Nb₃B₄ (niobium boride) [No. 71], +1.2% uniaxial strain along [100] by PBEsol+DMFT => largest lasting moment of a d shell in the paramagnet 0.008 μB, largest instantaneous moment of a d shell 1.683 μB, mass enhancement of the quasiparticles 1.065
AlB₂InP₄ [No. 156] by rVV10 (remark: doubtful: it includes the strain energy of another functional's geometry) => energy of formation 0.0 eV/atom
AgCO₃ [No. 167], +2% biaxial strain in the (0001) plane by r2SCAN => volume 11 Å³/atom
KCdInCl₆ (potassium cadmium indium chloride) [No. 149] by PBEsol => calculated band gap 3.6 eV
CaTiPb₂O₆ (calcium titanium lead oxide) [No. 99] by PBEsol => mean electron mass 0.39 m_e
Ti-Ir-Ag compound Ti₈Ir₃Ag [No. 123], on the lattice of Ti8Co3Ag by HSE06 => density of states within about 0.4 eV of the Fermi level 0.333 states/eV per atom
Mo-Ag compound Mo₄Ag [No. 87] by EAM (force field) => lowest optical phonon at the zone centre (negative if imaginary) 148.1 cm⁻¹
S₄Se₄Sn₃W [No. 160] by SevenNet-l3i5 (machine-learned potential) => bulk modulus 30 GPa
PbSnS₂ (lead tin sulfide) [No. 38] by LDA (remark: doubtful) => hole mass (harmonic mean over directions) 0.153 m_e
Al2PSb [I-42d] by HSE06 => calculated smallest direct gap 1.806 eV, hole mass (harmonic mean over directions) 0.334 m_e
fcc Ar by HSE06+D3 => density 1.558 g/cm³; vs experiment: density 1.771 g/cm³ (fcc, 0 K)
C8H14O4 [P1] by LDA => calculated smallest direct gap 4.949 eV
MgSn₂HgSe₄ (magnesium tin mercury selenide) [No. 74], Imma order with 62% unlike pairs by HSE06 => density of states within about 0.4 eV of the Fermi level 0.173 states/eV per atom
Mo-Fe-Ir compound MoFeIr₂ [No. 123] by optB86b-vdW => density of states within about 0.2 eV of the Fermi level 0.766 states/eV per atom, mean Fermi velocity 3.954 10⁵ m/s
VSn2 [P6222] by BEEF-vdW => energy of formation 0.2 eV/atom
Ti-Ag-Al compound TiAgAl₃ [No. 156], at 5 GPa by r2SCAN => change in volume -4.639 %
Sn₃P₄ (tin phosphide) [No. 215], +0.8% biaxial strain in the (111) plane by r2SCAN (remark: doubtful) => mean electron mass 0.36 m_e
fluorite-type PtAl2 [Fm-3m] by PBEsol => density of states within about 0.2 eV of the Fermi level 0.393 states/eV per atom, mean Fermi velocity 9.949 10⁵ m/s, shear modulus (Hill average) 41.69 GPa, Young's modulus (Hill average) 113.8 GPa, elastic constant C11 186.5 GPa, elastic constant C12 116.7 GPa
Ga6PAs5 [Cm], -2% biaxial strain in the (010) plane by r2SCAN => lattice constant a 6.756 Å, lattice constant b 12.08 Å, lattice constant c 6.755 Å, density 5.265 g/cm³, mean distance to the nearest neighbour 2.386 Å, shortest distance from P to its first shell of neighbours 2.346 Å
CrGeAl2 [I4/mmm], at 15 GPa by PBEsol => volume 13 Å³/atom
Ba2IrPtS6 [Fm-3m] by r2SCAN (remark: doubtful) => density of states within about 0.2 eV of the Fermi level 1.287 states/eV per atom
Ta-Nb compound Ta₄Nb₇ [No. 2], -1.5% biaxial strain in the (001) plane, other dimensions held by r2SCAN => density of states within about 0.4 eV of the Fermi level 1.324 states/eV per atom, energy relative to the unstrained cell 10.85 meV/atom, mean in-plane stress, positive in tension -6.303 GPa
Ag-Pd-Au-Sn compound Ag₂PdAuSn₂ [No. 129], on the lattice of Cu2PdAuSn2 by HSEsol => density of states within about 0.4 eV of the Fermi level 0.259 states/eV per atom
TaMoTe₄ (tantalum molybdenum telluride) [No. 38] by LDA (remark: doubtful: it includes the strain energy of another functional's geometry) => energy of formation -0.3 eV/atom